bismuth palladium oxide (BiPd₂O₄) (P1̄, triclinic) | r²SCAN | absorption of a small sphere in water (400 to 700 nm): 10 μm²/μm³ | absorption of a small sphere in water (700 to 1350 nm): 2.9 μm²/μm³
Cu₂LaAsN (Cmcm, orthorhombic) | r²SCAN | resistivity times mean free path along worst axis: 26.3 ×10⁻¹⁶ Ω m²
LaYbO3 (Pnma) | r²SCAN | bulk over shear modulus: 2.19 | longitudinal sound speed: 5.47 km/s | transverse sound speed: 2.91 km/s | mean sound speed: 3.26 km/s | Debye temperature: 395 K | minimum lattice thermal conductivity: 1.0 W/(m K)
barium nickel sulfide (Ba₆Ni₂₅S₂₇) (Pm3̄m, cubic) | r²SCAN | electrons per atom (filled shells, Ba 5p): 6.0 | band centre from the Fermi level (filled shells, Ba 5p): -13.45 eV | electrons per atom (filled shells, Ni 3d): 8.7 | band centre from the Fermi level (filled shells, Ni 3d): -2.21 eV | electrons per atom (filled shells, S 3p): 4.8 | band centre from the Fermi level (filled shells, S 3p): -4.75 eV
Ca₃SbP (R3c, rhombohedral), 121Sb nuclear gamma resonance (NGR) spectrum | r2SCAN+rVV10 | isomer shift against InSb (Sb): 1.25 mm/s | quadrupole coupling (Sb): -2.13 mm/s | field gradient Vzz (Sb): 4.85 ×10²¹ V/m² | field gradient's asymmetry (Sb): 0.00
ScPS₄ (P1̄, triclinic) | r2SCAN+rVV10 | elastic constant (C45): 1.5 GPa | elastic constant (C46): -1.9 GPa | elastic constant (C56): 1.6 GPa
rubidium lithium technetium chloride (RbLiTcCl₆) (P3̄1c, trigonal) | r2SCAN+rVV10 | mean electron effective mass: 14.00 electron masses
ScHf4Se8 (R-3m) | r²SCAN | computed band gap with spin-orbit coupling: 0.00 eV
CuNaAsO₄ (P2₁/c, monoclinic) | r²SCAN | gap slope with pressure: 14.0 meV/GPa | computed gap slope with log volume: -1.17 eV | computed least direct gap slope with log volume: -1.10 eV | log moment slope with log volume: -0.08 | hydrostatic bulk modulus: 83.4 GPa
AcSb₅O₁₂ (R3̄m, rhombohedral) | r2SCAN shifted to the HSE06 gap | refractive index at long wavelengths: 1.96 | electronic permittivity: 3.83 | refractive index at 589 nm: 2.00 | birefringence at long wavelengths: 0.007 | birefringence at 589 nm: 0.011 | Abbe number: 31
Ca-Ir-Al compound Ca₂Ir₂Al (C2/c, monoclinic) | r²SCAN | wavelength (dip in reflectance): 500 nm | reflectance (dip in reflectance): 43 %
rubidium lithium rhodium chloride (RbLiRhCl₆) (C2, monoclinic) | r2SCAN+rVV10 | nearest neighbours (Rh–Cl): 2.29 Å | nearest neighbours (Li–Cl): 2.41 Å | nearest neighbours (Rb–Cl): 3.20 Å